Crystal; Space group; Case; Method; Remark; Surface energy σ [J m-2]
CaLaZn(110) surface; I4mm, tetragonal; thickness t = 5.1 Å; SG4; doubtful: it includes the strain energy of another functional's geometry; 0.8
L10 FeNi; P4/mmm; (110) surface, 7.0 Å film; SevenNet-0 (machine-learned potential); -; 2.0
PbCdOCl2(010) surface; P21/c, monoclinic; thickness t = 12.1 Å; MACE-MPA-0 (machine-learned potential); -; 0.1
InGa4AsSb4(11-20) surface; R3m, rhombohedral; thickness t = 4.3 Å; PET-OMat-S (machine-learned potential); -; 0.3
IrSn2(311) surface; Fm-3m, cubic; thickness t = 3.8 Å; HSE06; doubtful: it includes the strain energy of another functional's geometry; 1.2
ZrRh5In4(110) surface; P4/mmm, tetragonal; thickness t = 6.9 Å; PET-OMAD-S (machine-learned potential); -; 1.2
Mg2SnSiAs4(100) surface; I-4, tetragonal; thickness t = 9.0 Å; MACE-MPA-0 (machine-learned potential); -; 0.7
OsBiSe(010) surface; P21/c, monoclinic; thickness t = 12.8 Å; r²SCAN; -; 1.0
MgPb2Sn2Se5(100) surface; Imm2, orthorhombic; thickness t = 8.3 Å; HSE06; -; 0.2
LiCaGaN2(010) surface; P21/c, monoclinic; thickness t = 10.3 Å; PET-OMat-S (machine-learned potential); -; 1.2
In2PSb(010) surface; Cm, monoclinic; thickness t = 4.4 Å; PBEsol; -; 0.4
Hf2AlN MAX phase(11-20) surface; -; thickness t = 7.9 Å; PBEsol; -; 2.3
CsK2Cl3(010) surface; Immm, orthorhombic; thickness t = 9.8 Å; r2SCAN+SOC; doubtful: it includes the strain energy of another functional's geometry; 0.1
La3NPSb; P21/m; (010) surface, 12.9 Å film; r2SCAN+SOC; doubtful: it includes the strain energy of another functional's geometry; 1.0
ZrIrAs; P-6m2; (11-20) surface, 4.3 Å film; PBEsol; -; 1.9
AgTlI2(100) surface; I4/mcm, tetragonal; thickness t = 8.2 Å; r²SCAN; -; 0.1
NbRhSb; F-43m; (110) surface, 4.3 Å film; r²SCAN; -; 1.3
perovskite SrHfS3(100) surface; Pnma, orthorhombic; thickness t = 14.1 Å; vdW-DF3-opt1; doubtful: it includes the strain energy of another functional's geometry; 0.8
Sc3NiCu2(010) surface; Cmmm, orthorhombic; thickness t = 20.2 Å; mBEEF; doubtful: it includes the strain energy of another functional's geometry; 1.3
Cs2SnCl3Br(100) surface; I4mm, tetragonal; thickness t = 13.7 Å; r²SCAN; -; 0.1
MnPtCuAl(110) surface; F-43m, cubic; thickness t = 10.6 Å; r²SCAN; -; 1.5
AuSn3Sb(001) surface; P21/c, monoclinic; thickness t = 5.9 Å; PET-OMAD-S (machine-learned potential); -; 0.4
ZrTa3Ga2(110) surface; Fmm2, orthorhombic; thickness t = 4.5 Å; HSE06; doubtful: it includes the strain energy of another functional's geometry; 2.1
V4CrCo(110) surface; P4/mmm, tetragonal; thickness t = 4.1 Å; PBEsol; -; 2.9